Al3Cu2Ni (No. 123), Co_Cu defect, 1-in-8 replacement by r2SCAN -> length of lattice vector a 2.894 Å, cell length c 8.843 Å, average of the 8 shortest interatomic distances from the doping site 2.495 Å, relative change in mean atomic volume -1.051 %
BiIrTh (No. 216) by r2SCAN -> length of lattice vector a 6.828 Å, volumetric mass density 13.21 g/cc, average nearest-neighbour interatomic distance 2.956 Å, shortest interatomic distance d_min 2.956 Å
Co3Cr (No. 194) by PBEsol (remark: doubtful) -> length of lattice vector a 4.904 Å, cell length c 3.908 Å, volumetric mass density 9.335 g/cc, average nearest-neighbour interatomic distance 2.412 Å, shortest interatomic distance d_min 2.410 Å
SnBe2SiAs4 (No. 82), Ga_Be defect (site 2 of 2), 1-in-10 replacement by r2SCAN -> length of lattice vector a 5.504 Å, cell length c 11.00 Å, average of the 4 shortest interatomic distances from the doping site 2.458 Å, relative change in mean atomic volume 1.298 %
MgPb3Se2Te2 (R3m), P substituting for Se (next to 3 Mg and 3 Pb), 1 in 8 by r2SCAN -> length of lattice vector a 4.343 Å, cell length c 43.42 Å, average of the 6 shortest interatomic distances from the doping site 2.869 Å, relative change in mean atomic volume -1.222 %
W4STe7 (No. 8) by r2SCAN+rVV10 -> length of lattice vector a 28.91 Å, unit-cell parameter b 3.488 Å, cell length c 6.038 Å
SnGe6Si (No. 8), Mn_Si defect, 1-in-4 replacement by PBEsol -> length of lattice vector a 15.31 Å, unit-cell parameter b 4.016 Å, cell length c 7.005 Å, average of the 4 shortest interatomic distances from the doping site 2.511 Å, relative change in mean atomic volume -1.317 %
In4PAs3 (No. 17) by r2SCAN -> length of lattice vector a 6.064 Å, unit-cell parameter b 12.09 Å, cell length c 6.062 Å
Ti3CrN4 (Pmmm), Mn substituting for Ti (site 2 of 2), 1 in 12 by r2SCAN -> length of lattice vector a 2.991 Å, unit-cell parameter b 4.210 Å, cell length c 5.950 Å, average of the 6 shortest interatomic distances from the doping site 2.153 Å, relative change in mean atomic volume 0.248 %
AlPd3 (No. 140) by r2SCAN -> length of lattice vector a 5.370 Å, cell length c 8.072 Å
LaF3 (P-3c1), Br substituting for F (next to 8 F and 4 La), 1 in 18 by HSE06 -> length of lattice vector a 7.392 Å, cell length c 7.734 Å, average of the 12 shortest interatomic distances from the doping site 2.986 Å, relative change in mean atomic volume 7.261 %
anti-NiAs-type NbN, Ba_Nb defect, 1-in-24 replacement by r2SCAN -> length of lattice vector a 3.005 Å, cell length c 5.606 Å, average of the 6 shortest interatomic distances from the doping site 2.442 Å, relative change in mean atomic volume 2.893 %
Cu2InAlO4 (Imm2), Ge substituting for In, 1 in 4 by r2SCAN -> length of lattice vector a 3.031 Å, unit-cell parameter b 22.84 Å, cell length c 5.352 Å, average of the 6 shortest interatomic distances from the doping site 2.058 Å, relative change in mean atomic volume -1.549 %
Co3Ru3Ta2 (No. 115), Nb_Ta defect (next to 8 Co and 4 Ru), 1-in-8 replacement by r2SCAN -> length of lattice vector a 3.762 Å, cell length c 7.445 Å, average of the 12 shortest interatomic distances from the doping site 2.629 Å, relative change in mean atomic volume 0.012 %
Nb3CN2 (No. 155) by r2SCAN -> length of lattice vector a 5.220 Å, cell length c 16.49 Å
Cu5In (No. 6) by r2SCAN -> length of lattice vector a 2.779 Å, unit-cell parameter b 4.224 Å, cell length c 6.901 Å, volumetric mass density 9.049 g/cc, average nearest-neighbour interatomic distance 2.521 Å, avg. distance from In to its 12 NNs 2.720 Å